## a-InZnO (In:Zn = 5:1), O atom (bonded to 3 In and 1 Zn; 3.98 Å from the defect) (the lower in shift of 2 such) at interstitial H (charge +1; as a hydroxyl; nearest metals In at 2.6 Å, In at 2.7 Å, In at 2.7 Å, In at 2.8 Å and In at 2.8 Å)
r²SCAN results
remark: not checked against measurements; a learned potential made the glass; without the cell's charged background, about 0.2 eV higher per unit of positive charge; with the core hole its sign may differ
initial-state O 1s core-level binding energy shift relative to the O average in the defect-free film: -0.19 eV
ΔE_B(O 1s, initial state) with respect to the same site in the defect-free cell: -0.01 eV

## amorphous mixed oxide of indium, gallium and zinc in the atomic proportions 1:4:1, Zn atom (with a share of the trapped electrons; neighbours O at 1.89, 1.96 and 2.49 Å; nearest metal Ga at 2.40 Å; 1.46 Å from the defect) at an O vacancy (charge 0; the missing O was bonded to 1 Ga and 2 Zn; nearest metals Zn at 1.5 Å, Ga at 1.7 Å, Zn at 1.9 Å, Ga at 3.2 Å and In at 3.6 Å)
LAK ΔSCF on r2SCAN geometries results
remark: not checked against measurements; a learned potential made the glass; includes a lasting rearrangement of the glass
Zn 2p BE shift vs. mean Zn BE of the defect-free film: 0.45 eV

## wurtzite gallium mononitride, cadmium-on-gallium substitution next to an interstitial lithium atom, charge +1, spin 1/2, about Cs symmetry, nucleus: Ga with 4 N at 1.92 to 2.00 Å and 1 Li at 2.41 Å, 5.25 Å from the atom with the most spin, mean of 2 alike
HSE06 results
C_Q(⁶⁹Ga): 16.9 MHz
η_Q: 0.64
Voronoi atomic spin population ρ: 0.001 electrons
l = 0 projected spin population in the atom's PAW sphere: -0.001 electrons
p-projected spin magnetization within the atom's PAW sphere: 0.002 electrons
d-projected spin magnetization within the atom's PAW sphere: 0.003 electrons

## α-cristobalite SiO₂(101) slab bearing 4.9 single silanols (≡Si-OH) per square nanometer of surface, band of the O-H stretch of weakly hydrogen-bonded OH bonded to Si (the higher in wavenumber of 2 such; 2 modes per cell) at the reacting site after the step O-SiMe3* + AlCl3 → O-AlCl2* + SiMe3Cl (earlier: SiMe3(NMe2) binds at O-H and loses NMe2 as HNMe2), A_cell = 1.6 nm²
PBEsol results
remark: such values missed their lab check in r2SCAN+rVV10; the product may have lower forms
harmonic freq. (intensity-weighted avg.): 3566 cm-1

## GaAl3P4 (P-43m), La on Ga's site, an ordered alloy
r²SCAN results
remark: this charge state isn't settled
shortest La–P separation, defect charge +1: 2.73 Å
off-center distance of the La dopant, charge state +1: 0.54 Å
shortest La–P separation, defect charge 0: 2.76 Å
off-center distance of the La dopant, charge state 0: 0.10 Å

## a bilayer of GaSe-type Ga2SSe (S-Ga-Ga-Se from the bottom) on PtSe2 in AbC AbbA stacking, sites lettered from the bottom, anions in capitals, strained to a common lattice
rev-vdW-DF2 results
remark: not checked against measurements; sensitive to the choice of valence shells
distance from the top atomic plane of the lower layer to the bottom atomic plane of the upper layer: 2.957 Å

## rutile-type TiO₂(110) fluorinated to 5.2 terminal F and 5.2 bridging F per square nanometer, etch step *TiF + HF(g) → *TiF-F + H (on 1 O) (HF splitting its H-F bond), A = 1.15 nm² per surface cell
RPBE//r2SCAN+rVV10 results
remark: not checked against measurements; sensitive to the slab's thickness; the surface is metastable, as it has a lower form
energy of adsorption before the reaction step (negative if bound): 0.04 eV
reaction energy from the separated reactants to the product: 0.96 eV

## TaBr₅ on the CH₃-modified Al₃Ta(110) slab (aluminum termination, initial CH₃ surface density 7.2 per nm²), lateral cell area: 1.4 nm²
RPBE//rev-vdW-DF2 results
remark: the same calculation in rev-vdW-DF2 missed its lab check on clean surfaces; an adsorbed state may be short-lived; the layer has a lower arrangement that the search missed; it binds differently on the clean surface
ΔΔE_ads vs. clean surface (positive = weaker binding): 1.43 eV

## reaction Al(CH3)3* → Al(CH3)2* + CH3* on Al/Sc-terminated Al3Sc(111) precovered with 2.5 (MeCp) per nm², lateral cell area: 2.03 nm²
rev-vdW-DF2 results
remark: this method missed its lab check on clean surfaces' barriers; the surface itself rearranges; the layer rearranges into a higher form than its reference, and a lower one may exist; may include a further rebuilding of the surface; it binds differently on the clean surface; the clean surface's cell may differ in width
ΔE_TS relative to the clean surface (gas-phase reference for both): 0.69 eV

## Al(acetylacetonate)(CH₃)/RuAl(110) (Al/Ru-terminated), acac: acetylacetonate
optB88-vdW//rev-vdW-DF2 results
remark: the same calculation in rev-vdW-DF2 missed its lab check
formation energy w.r.t. Al(s) + CH₄(g) + H₂O(g) + H₂(g): 1.67 eV

## Ar at the Σ9 symmetric tilt boundary with GB plane (114) and tilt axis [11̄0] in bcc Mo, Γ = 1/0.84 atoms/nm²
RPBE results
remark: the same calculation in r2SCAN missed its lab check
ΔE_seg for the most stable segregation site, bulk Mo substitutional reference (negative = attractive): -2.44 eV

## In-doped MgZnO₂ (Pmc2₁) with 3.12% of the Mg sites replaced by In (6.6×10²⁰ cm⁻³), chemically ordered alloy, periodic neutral impurities, r2SCAN lattice of the undoped host, spin-orbit coupling neglected
LAK on r2SCAN geometries results
remark: the same calculation in HSE06 missed its lab check
a-axis optical mass m*_opt (undoped host, rigid bands, same electron concentration): 0.432 mₑ
b-axis optical mass m*_opt (undoped host, rigid bands, same electron concentration): 0.449 mₑ
m_opt,∥c (undoped host, RBA, matched electron concentration): 0.442 mₑ

## the gas-phase ligand exchange GeH3Cl + SiH4 → GeH4 + SiH3Cl
ωB97M-V//ωB97X-D3(BJ) results
remark: not checked against measurements
H(products) − H(reactants) at 298 K: -21.3 kJ/mol
reaction Gibbs energy Δ_rG at 100 °C and 1 bar: -21.1 kJ/mol
reaction Gibbs energy Δ_rG at 200 °C and 1 bar: -21.0 kJ/mol
reaction Gibbs energy Δ_rG at 300 °C and 1 bar: -20.9 kJ/mol
reaction Gibbs energy Δ_rG at 400 °C and 1 bar: -20.8 kJ/mol

## the reaction Ir(cod)(Cp)* → Ir(cyclo[CCH2CH2CHCHCH2CH2CH])(Cp)* + H* on Ir(111) precovered with 5.6 NH per nm², 1.61 nm² cell, cod: 1,5-cyclooctadiene
RPBE//rev-vdW-DF2 results
remark: the layer has a lower arrangement that the search missed; the layer rearranges into a higher form than its reference, and a lower one may exist; the search may have missed a lower arrangement of the layer; the reactant is unbound in this method, so this means little
forward activation barrier from the adsorbed reactant: 2.09 eV

## bare hexagonal La2O3(0001), ordered monolayer of the carboxylic acid C13H26O2 (R-COOH → RCOO* + H*, R = dodecyl, H* on a surface anion), 2.99 molecules per nm², 2 per cell
BEEF-vdW on rev-vdW-DF2 geometries results
remark: not checked against measurements; includes a rearrangement of the surface
energy of reaction per attached molecule starting from the unfunctionalised substrate and the gas (negative if downhill): -2.31 eV

## gaseous SiMe(OSiH3), name: methyl(siloxo)silicon
binary-encounter-Bethe (BEB) theory on G0W0 levels//ωB97X-D3(BJ) results
remark: not checked against measurements
10 eV total electron ionisation (EI) cross-section: 0.317 Å²
12 eV total electron ionisation (EI) cross-section: 0.765 Å²
15 eV total electron ionisation (EI) cross-section: 2.14 Å²
20 eV total electron ionisation (EI) cross-section: 5.12 Å²
30 eV total electron ionisation (EI) cross-section: 9.15 Å²
50 eV total electron ionisation (EI) cross-section: 12.1 Å²

## Al(dmap)I adsorbed on Al-terminated NiAl(100), dmap: 1-dimethylamino-2-propoxide
rev-vdW-DF2 results
remark: some starts fell apart, so it may be short-lived
net Bader charge of the adsorbate: -0.84 e
adsorbate-induced work function change, one adsorbate per 1.0 nm²: -1.84 eV
ω_max of the adsorbate (harmonic): 3043 cm-1

## Ta2AlC (P63/mmc), Ir on C's site
PBEsol on r2SCAN geometries results
remark: not checked against measurements
defect formation energy of dissolved Ir, carbon chemical potential from diamond, Ir from its bulk: 6.91 eV

## γ-InSe (R3m) doped with N on 2% of the Se sites (3.4×10²⁰ cm⁻³), layered bulk, q = 0 dopants in a periodic supercell, site adjacent to 3 In on the −z side of its layer, cell fixed at the host r2SCAN+rVV10 lattice, dopant site 3m, spin-orbit coupling not included
TASK on r2SCAN+rVV10 geometries results
remark: not checked against measurements; another form is close in energy, and other methods may prefer it; its carriers are neither clearly free nor bound; the valence band edge is ill-defined
computed mean energy of the minority-spin N p level in the gap relative to the VBM: 0.13 eV
computed minority-spin N p in-gap band minimum relative to the VBM: 0.09 eV
computed upper edge of the minority-spin N p in-gap level relative to the VBM: 0.18 eV
filling fraction of the minority-spin N p state in the bandgap: 2.0 %
percentage of the minority-spin N p in-gap level residing on the N atom: 36 %

## hexafluoroacetylacetone (enol) adsorbed on β-Si3N4(0001) with 6.0 OH and 6.0 NH per nm², undissociated, 0.67 molecules/nm²
ωB97M-V//r2SCAN+rVV10 results
remark: not checked against measurements; the surface is metastable, as it has a lower form
E_ads (negative for stable adsorption): -0.82 eV

## 4H-SiC (P63mc), Si on C's site next to Si on C's site, in its lowest form at each charge
DD-r2SCAN results
remark: not checked against measurements
E(+/2+) - E_VBM: 0.93 eV
pressure dependence of the (+2/+1) level above E_V, d(E_T − E_V)/dP: 14 meV/GPa
pressure coefficient of the (+2/+1) transition level relative to the conduction band, as depth below the CBM: -11 meV/GPa

## a-InGaO (In:Ga = 1:5), O atom (bonded to 3 Ga; to 1 In and 3 Ga without the defect; 2.79 Å from the defect) at an O vacancy holding two H (charge +2; as one H on metal and a hydroxyl; the missing O was bonded to 3 Ga; nearest metals Ga at 1.8 Å, Ga at 2.1 Å, Ga at 2.1 Å, Ga at 3.1 Å and Ga at 3.6 Å)
r²SCAN results
remark: not checked against measurements; a learned potential made the glass; without the cell's charged background, about 0.2 eV higher per unit of positive charge; with the core hole its sign may differ
initial-state O 1s core-level binding energy shift relative to the O average in the defect-free film: 0.68 eV
ΔE_B(O 1s, initial state) with respect to the same site in the defect-free cell: 0.66 eV

## HfSiO4 (I41/amd), Al on Si's site next to Y on Hf's site, charge -1, spin 1/2, about Cs symmetry, nucleus: Hf with 8 O at 2.02 to 2.30 Å, 4.47 Å from the atom with the most spin
r2SCAN on HSE06 geometries results
Voronoi atomic spin population ρ: -0.001 electrons

## a-GaZnO (Ga:Zn = 1:1), O atom (neighbours Ga at 1.87 Å (which has 5 O), Ga at 1.91 Å (3 O), Zn at 1.98 Å (4 O); 2.33 Å from the defect) at an O vacancy holding one H (charge 0; as H on metal; the missing O was bonded to 2 Ga and 2 Zn; nearest metals Ga at 1.7 Å, Ga at 1.9 Å, Zn at 2.2 Å, Zn at 2.4 Å and Zn at 3.5 Å)
r²SCAN results
remark: a learned potential made the glass; this form is never the stable one in HSE06
site-projected s spin magnetisation (PAW sphere): 0.005 electrons
p-projected spin density integrated over the atomic PAW sphere: 0.052 electrons

## bare tetragonal SrTiO3(001), SrO-ended, ordered monolayer of the sulfonic acid C18H38O3S (R-SO3H → RSO3* + H*, R = octadecyl, H* on a surface anion)
r2SCAN+rVV10 on rev-vdW-DF2 geometries results
remark: this kind of calculation missed its lab check
packing density with the lowest energy per molecule among 2.2, 3.3 and 4.95: 2.20 molecules/nm²

## hydroxylated monoclinic HfO2(-111), with 2.3 terminal OH and 2.3 bridging OH per nm², N atom (bonded to 2 C and Si, and to Hf of the surface; one of 2 alike) of intact adsorbed SiH2(NEt2)2, coverage 0.57 per nm²
r2SCAN ΔSCF on r2SCAN+rVV10 geometries results
remark: not checked against measurements
ΔBE(N 1s) relative to N bonded to 2 C and Si in vapor-phase SiH2(NEt2)2: -0.71 eV
initial-state part of the N 1s shift (relative to N bonded to 2 C and Si in gaseous SiH2(NEt2)2): 0.63 eV
final-state (screening) part of the N 1s shift (relative to N bonded to 2 C and Si in gaseous SiH2(NEt2)2): -1.34 eV

## wurtzite aluminium nitride, zirconium-on-aluminum substitution, defect charge -1, spin magnetic moment 2 μ_B
PBEsol (partly with r2SCAN force constants) + T-matrix results
remark: not checked against measurements; the defect's scattering is probably a little low; a charged defect's resonance can depend on the cell's size; leaves out scattering by the defect's spin or reorientation; from a small supercell, whose images affect the defect strongly
ν_res, lowest resonant scattering frequency of phonons, sharp or broad, from phase shifts: 4.0 THz

## gas-phase ion-pair formation e⁻ + V(O)Et3 → V(O)Et2⁻ (rearranged) + C2H5⁺ + e⁻
PBE0-D3(BJ)//ωB97X-D3(BJ) results
remark: not checked against measurements
thermochemical reaction threshold ΔE(0 K): 8.96 eV

## hydrogen interstitial near the heterointerface of an amorphous HfO₂ film on amorphous Al₂O₃, z = 1.1 Å into a-Al₂O₃ (z = 0 at interface 1), nearest bonded atoms 1 O at q = +1, 1 Al and 1 Hf at q = -1
HSE06 results
remark: one site in one model; a metastable level; its depth differs with its charge; this method missed its lab check
(+1/0) charge transition level above the a-HfO₂ VBM: 5.33 eV
separation between the amorphous HfO₂ conduction-band edge and the +1/0 trap level, E_C − E_t: 0.22 eV
(+1/0) charge transition level above the a-Al₂O₃ VBM: 5.44 eV
separation between the amorphous Al₂O₃ conduction-band edge and the +1/0 trap level, E_C − E_t: 0.00 eV

## amorphous mixed oxide of indium, gallium and zinc in the atomic proportions 1:3:6, O atom (neighbours Ga at 1.84 Å (which has 4 O), Zn at 1.93 Å (4 O), In at 2.21 Å (6 O); 3.0 Å from the defect) at an O vacancy (charge +2; the missing O was bonded to 1 Ga and 3 Zn; nearest metals Zn at 2.0 Å, Zn at 2.0 Å, Ga at 2.2 Å, Zn at 2.8 Å and Ga at 3.0 Å)
r²SCAN results
remark: such values missed their lab check; a learned potential made the glass; includes a lasting rearrangement of the glass; the sign means little, as η is near 1
¹⁷O QCC (C_Q): -3.67 MHz
asymmetry parameter η of the electric field gradient tensor: 0.98

## a-MgAl₂O₄, one Ne atom, at one cell's bottleneck, in a ring of 4 Al, 1 Mg and 5 O atoms, centred 1.38 Å from the nearest atom of the undisturbed glass, closest contact Ne to O 2.18 Å, at the transition state
r2SCAN+rVV10 results
remark: a learned potential made the glass; bonds of the glass change
harmonic vibrational frequency of the guest's highest mode with the glass atoms frozen: 440 cm-1
harmonic vibrational frequency of the guest's 2nd highest mode with the glass atoms frozen: 280 cm-1

## hafnium zirconate (Pc), tantalum-on-hafnium substitution, μ_tot(q = -2) = 1 μB, μ_tot(q = -3) = 0 μB
HSE06 results
remark: one charge is never the lowest (negative U); the host also self-traps holes; such values missed their lab check
photoluminescence linewidth at 0 K for recombination of a valence-band hole with the defect in charge state -3: 0.38 eV